DFT results

According to PET-OMat-S (machine-learned potential), strontium vanadium oxide (Sr2VO3) [C2/m, monoclinic] has a volume of 15 Å³ per atom.